| Compound | Space group | Case | Functional | V/N [Å^3/atom] |
|---|---|---|---|---|
| TiMoSi2 | Pmc21 | +0.75% biaxial strain in the (100) plane | PET-MAD-S 1.6 (machine-learned potential) | 14 |